First-principles data

GGA-PBEsol run on trigonal NaCrSe2 (space group P-3m1) finished: theoretical maximum gap around the Fermi energy = 0.741 eV, theoretical occupied-unoccupied gap = 0.741 eV
OFR2 run on orthorhombic LaCo2Pt2Si (space group Cmmm) finished: reflectance at 589 nm = 61.26 %, refractive index at a wavelength of 589 nm = 2.619, Im(ñ) at 589 nm = 3.734, refractive index at a wavelength of 193 nm = 1.744, Im(ñ) at 193 nm = 1.677
GGA-PBEsol run on monoclinic La3ScNi8 (space group Cm) finished: mean density of states in a window of roughly ±0.4 eV centred on EF = 0.659 states/eV per atom
HISS run on trigonal La2PdAl6(10-10) (space group P-3m1), 5.2 Å thick film finished: theoretical energy gap = 0.00 eV
SCAN+rVV10 run on trigonal AuCuIn2Sn4 (space group P3m1), neutral Sn vacancy (next to 3 Au and 3 Cu), 32-atom simulation cell, with respect to the elemental phases (remark: doubtful: it includes the strain energy of another functional's geometry) finished: defect formation energy = 1.35 eV
HSE run on Pb2O3 (space group Pnma), (001) surface, 11.7 Å film (remark: doubtful: the cells may differ in a second way, such as a distortion that only some of them made, so their differences needn't come from the stated change) finished: IP = 5.64 eV
optB88-vdW run on hexagonal lead telluride (PbTe) (space group P63/mmc) (remark: doubtful: the gap is so narrow that the bands may be crossed or inverted) finished: theoretical energy gap = 0.14 eV; vs experiment: PbTe (rock salt, Fm-3m): band gap = 0.31 eV (300 K)
PBEsol+SOC run on cubic Mg2VO4 (space group Fd-3m), Sc atom occupying a vanadium lattice site, on 1 of 4 sublattice sites finished: mean density of states in a window of roughly ±0.4 eV centred on EF = 0.281 states/eV per atom, net spin magnetic moment per cell = 1.998 μB, maximum site-projected spin moment = 0.814 μB, largest magnitude of the atomic orbital moment μL = 0.021 μB